Simulation summary

We ran HSE06+D3 on As<sub>2</sub>Se<sub>3</sub> (C2/m, No. 12) (remark: doubtful) and found that its hole mass (harmonic mean over directions) is 0.465 m_e. We ran OFR2 on Ti<sub>2</sub>ZrRuN<sub>4</sub> (P-6m2, No. 187) (at 6 GPa) and found that its volume is 10.2 Å³ per atom. We ran r2SCAN on YTaO4 (Cmc21) and found that its longest distance from Ta to its first shell of neighbours is 2.123 Å. We ran HSE06 on ordered Si<sub>0.5</sub>Sn<sub>0.5</sub> (P3m1, No. 156) (remark: doubtful: the k-mesh, or the interpolation on it, may be too coarse) and found that its computed smallest direct gap is 1.039 eV and its median energy of the optical transitions is 3.918 eV. We ran HSE06 on Zr4HfCrN6 (C2/m) and found that its computed band gap is 0.00 eV. We ran HSE06 on PuSi (F-43m) (remark: not the ground state) and found that its density of states within about 0.2 eV of the Fermi level is 1.615 states/eV per atom, its spin polarisation near the Fermi level is 52.68 %, its largest spin moment on one atom is 4.466 μB and its energy relative to the Pnma structure is 1554 meV/atom. When KInI<sub>3</sub> (R-3, No. 148) is calculated with r2SCAN, the density is 3.966 g/cm³, the mean distance to the nearest neighbour is 3.118 Å, the lattice constant a is 8.669 Å, the lattice constant c is 20.64 Å and the mean distance from the I site to its first shell of neighbours is 2.957 Å. We ran MACE-MPA-0 (machine-learned potential) on UPd5Al2 (I4/mmm) (+1.5% biaxial strain in the (110) plane) and found that its energy relative to the unstrained cell is 3.172 meV/atom and its mean in-plane stress, positive in tension is 2.174 GPa. When MgSc<sub>2</sub>Te<sub>4</sub> (Ama2, No. 40) is calculated with PBEsol, the computed band gap is 1.44 eV. We ran PET-OMat-S (machine-learned potential) on Cu<sub>5</sub>Co<sub>3</sub>Ni<sub>6</sub> (Cm, No. 8) (remark: without LO-TO splitting) and found that its highest zone-center phonon frequency is 288 cm⁻¹. When Ca<sub>2</sub>Hf<sub>2</sub>S<sub>3</sub>O<sub>3</sub> (Fmm2, No. 42) is calculated with GW (G0W0 from r2SCAN), the computed band gap is 3.21 eV. When RbKBrI (P4/mmm, No. 123) (-0.8% biaxial strain in the (110) plane) is calculated with PBEsol (remark: without LO-TO splitting), the highest zone-center phonon frequency is 120 cm⁻¹. When PtCo<sub>2</sub>Ni<sub>2</sub>Si<sub>10</sub> (R3m, No. 160) (at 3 GPa) is calculated with HSE06, the volume is 13.0 Å³ per atom. When U<sub>3</sub>Fe<sub>2</sub>NiAl<sub>3</sub> (P-62m, No. 189) is calculated with MACE-MPA-0 (machine-learned potential), the elastic constant C44 is 59.77 GPa, the Poisson's ratio (Hill average) is 0.329, the longitudinal speed of sound in a polycrystal is 4.021 km/s, the transverse speed of sound in a polycrystal is 2.031 km/s and the elastic Debye temperature is 266.1 K. When FePtNi<sub>2</sub> (P4/mmm, No. 123) is calculated with PBEsol+DMFT, the largest lasting moment of a d shell in the paramagnet is 2.649 μB and the largest instantaneous moment of a d shell is 2.844 μB. When BaSi<sub>2</sub> (P4<sub>3</sub>32, No. 212) is calculated with HSE06, the lattice constant a is 6.711 Å, the density is 4.252 g/cm³, the mean distance to the nearest neighbour is 2.754 Å, the shortest distance from Ba to its first shell of neighbours is 3.378 Å and the longest distance from Ba to its first shell of neighbours is 3.408 Å. In the lab, BaSi2 (P4332) shows a = 6.715 Å (cubic SrSi2 type, metastable phase). In the lab, BaSi2 (orthorhombic BaSi2 type, Pnma) shows a density of 3.68 g/cm³. When Ge<sub>2</sub>S<sub>3</sub>H<sub>2</sub> (R-3, No. 148) (-1.5% biaxial strain in the (0001) plane) is calculated with r2SCAN+D3(BJ), the mean electron effective mass is 0.71 electron masses. When C<sub>26</sub>H<sub>12</sub>Br<sub>4</sub>GaS<sub>14</sub> (P2<sub>1</sub>/m, No. 11) (+1.6% biaxial strain in the (001) plane, other dimensions held) is calculated with rVV10, the density of states within about 0.4 eV of the Fermi level is 0.058 states/eV per atom, the energy relative to the unstrained cell is 0.650 meV/atom and the mean in-plane stress, positive in tension is 0.358 GPa. When FePd<sub>6</sub>Co (P4/mmm, No. 123) is calculated with PBEsol+SOC, the density of states within about 0.2 eV of the Fermi level is 1.315 states/eV per atom, the largest spin moment on one atom is 3.193 μB and the largest orbital moment on one atom, in size is 0.150 μB. When HfAuCuIn (F-43m) is calculated with r2SCAN, the Poisson's ratio (Hill average) is 0.384, the longitudinal speed of sound in a polycrystal is 3.812 km/s, the transverse speed of sound in a polycrystal is 1.653 km/s and the elastic Debye temperature is 213.5 K. When HfCr<sub>6</sub>P<sub>4</sub> (P-6m2, No. 187) is calculated with HSE06, the formation energy is -0.03 eV per atom. We ran HISS on Mn<sub>2</sub>PtAl<sub>3</sub> (Pmmm, No. 47) (spins up-up-down-down) (remark: doubtful: it relaxed to a cell whose proportions differ from the given one's by over 8%) and found that its computed band gap is 0.00 eV. When MgPt<sub>2</sub>Ga (Fm-3m, No. 225) is calculated with LAK, the formation energy is -0.74 eV per atom. We ran r2SCAN+D3(BJ)-ATM on Ba2Si3O8 (P21) (+1.5% biaxial strain in the (001) plane, other dimensions held) and found that its mean electron effective mass is 0.47 electron masses.